{"formula": "FeYAsS", "sg": "P4/nmm", "case": "spin polarisation off", "xc": "PW91", "density of states within about 0.4 eV of the Fermi level [states/eV per atom]": 0.583}
{"formula": "TaMoSe2Te2", "sg": "P-6m2", "case": "+1.2% (0001) biaxial strain", "xc": "rev-vdW-DF2", "volume [Å³/atom]": 23.8}
{"formula": "GaAl3O6", "sg": "R3", "case": "+1% uniaxial strain along [0001]", "xc": "GGA-PBEsol", "energy relative to the unstrained cell [meV/atom]": 0.956, "uniaxial stress, positive in tension [GPa]": 3.725}
{"formula": "Ge3SiO8", "sg": "Cmmm", "case": "+1.5% biaxial strain in the (100) plane", "xc": "GGA-PBE", "mean electron mass [m_e]": 0.24}
{"formula": "Hf2ZrTiSi4", "sg": "Pm", "case": "+1.5% shear strain between [010] and [001]", "xc": "PET-MAD-S 1.6 (machine-learned potential)", "energy relative to the unstrained cell [meV/atom]": 1.457, "shear stress [GPa]": 1.917}
{"formula": "NaLiNb2O6", "sg": "R3", "case": "under 8 GPa", "xc": "GGA-PBEsol", "theoretical band gap [eV]": 3.21}
{"formula": "Ga2PAs", "sg": "P-4m2", "case": "+1.5% shear strain between [110] and [001]", "xc": "GFN1-xTB (tight binding)", "energy relative to the unstrained cell [meV/atom]": 0.673, "shear stress [GPa]": 0.634}
{"formula": "La2LuAlO6", "sg": "C2/m", "case": "-2.4% uniaxial deformation along [010]", "xc": "r²SCAN", "volume [Å³/atom]": 12.6}
{"formula": "AlGaMgSe4", "sg": "R3m", "xc": "GGA-PBE", "lowest optical phonon at the zone centre (negative if imaginary) [cm⁻¹]": 33.92}
{"formula": "AgInBr4", "sg": "P3m1", "xc": "r²SCAN+D4", "remark": "doubtful: it includes the strain energy of another functional's geometry", "energy of formation [eV/atom]": -0.70}
{"formula": "Be2RuPt", "sg": "P4/mmm", "case": "[100], [001] shear strain component = +3.6%", "xc": "GGA-PBEsol", "density of states within about 0.2 eV of the Fermi level [states/eV per atom]": 0.594, "mean Fermi velocity [10⁵ m/s]": 4.942, "energy relative to the unstrained cell [meV/atom]": 4.838, "shear stress [GPa]": 3.992}
{"formula": "Au", "sg": "Fm-3m", "xc": "GGA-PBEsol", "density [g/cm³]": 19.21, "mean distance to the nearest neighbour [Å]": 2.888, "lattice constant a [Å]": 4.084, "mean distance from the Au site to its 12 nearest neighbours [Å]": 2.888, "experiment": "density 19 g/cm³ (298 K), a = 4.079 Å (fcc, 298 K, X-ray diffraction)"}
{"formula": "CuF2", "case": "sheet", "xc": "HSEsol", "ionization energy [eV]": 9.95}
{"formula": "trigonal GeSb4Te7", "case": "-1% (0001) biaxial strain", "xc": "rVV10", "volume [Å³/atom]": 32.8}
{"formula": "Au3Sn", "sg": "P-6m2", "case": "under 7.5 GPa", "xc": "LDA", "density of states within about 0.2 eV of the Fermi level [states/eV per atom]": 0.307, "mean Fermi velocity [10⁵ m/s]": 11.47}
{"formula": "Co2GeSi", "sg": "P21", "xc": "r²SCAN+rVV10", "volume [Å³/atom]": 11.2}
{"formula": "Ta2O5", "sg": "Pmm2", "xc": "GGA-PBE", "remark": "doubtful: it includes the strain energy of another functional's geometry", "energy of formation [eV/atom]": -2.80, "experiment": "Ta2O5 (phase not stated): formation enthalpy -2100 kJ/mol (298 K)"}
{"formula": "1T-SnSe2", "sg": "P-3m1", "case": "-2.25% uniaxial strain along [0001], other dimensions held", "xc": "MACE-MPA-0+D3(BJ) (machine-learned potential)", "lowest optical phonon at the zone centre (negative if imaginary) [cm⁻¹]": 120.2}
{"formula": "PdCo5", "sg": "P-6m2", "xc": "GGA-PBE", "net moment [μB/atom]": 1.45}
{"formula": "MoSe2", "case": "sheet", "xc": "revPBE", "ionization energy [eV]": 5.25}
{"formula": "ZrCo6Ge3Si3", "sg": "P-6m2", "case": "+1.6% (0001) biaxial strain", "xc": "GGA-PBEsol", "remark": "doubtful: the average over energy may be far from the value at the Fermi level itself, and can even change the other way", "density of states within about 0.4 eV of the Fermi level [states/eV per atom]": 0.695}
{"formula": "Ga2AlAs3", "sg": "Imm2", "case": "+0.8% uniaxial deformation along [010]", "xc": "HSE06@PBE", "theoretical band gap [eV]": 1.56}
{"formula": "Ge2ZrSiO6", "sg": "P4/mmm", "xc": "r²SCAN", "mean electron mass [m_e]": 0.24}
{"formula": "Li2SO3", "sg": "Cc", "xc": "WC", "remark": "doubtful: it includes the strain energy of another functional's geometry", "energy of formation [eV/atom]": -1.76, "experiment": "Li2SO3 (phase not stated): formation enthalpy -281.3 kcal/mol, or -2.033 eV/atom (298 K)"}